crystal & symmetry & system & functional & remark & result \\
\hline
Co$_{2}$MoAl & Fm$\bar{3}$m & - & PET-OMat-S (machine-learned potential) & without LO-TO splitting & highest zone-center phonon 308 cm⁻¹ \\
RhCoAl$_{2}$ & P4/mmm & - & SevenNet-l3i5 (machine-learned potential) & - & volume 13 Å³ per atom \\
Ge$_{2}$SnSiO$_{8}$ & Pmmm & - & DFT (r2SCAN) & - & density 5.986 g/cm³; mean distance to the nearest neighbour 1.865 Å; lattice constant a 2.914 Å; lattice constant b 6.322 Å; lattice constant c 6.326 Å; mean distance from the Ge site to its 6 nearest neighbours 1.905 Å \\
Zr$_{2}$CN & P4/mmm & biaxially strained by -1.5% in the (100) plane & DFT (PBEsol) & - & density of states within about 0.2 eV of the Fermi level 0.246 states/eV per atom; mean Fermi velocity 8.088 10⁵ m/s; energy relative to the unstrained cell 9.743 meV/atom; mean in-plane stress, positive in tension -8.578 GPa \\
L12 LuAl$_{3}$ & - & biaxially strained by +1% in the (001) plane & DFT (PBE) & without LO-TO splitting & highest zone-center phonon 270 cm⁻¹ \\
aluminium niobate (AlNbO$_{4}$) & Cmmm & - & HSE06@PBE & - & calculated smallest direct gap 3.445 eV \\
TiSnSe$_{4}$ & - & nanosheet, +2.4% in-plane biaxial strain & DFT (PBE) & - & work function 6.0 eV \\
ordered GeS$_{0.75}$Se$_{0.25}$ & R$\bar{3}$m & - & PET-MAD-S 1.6 (machine-learned potential) & - & formation energy -0.2 eV per atom \\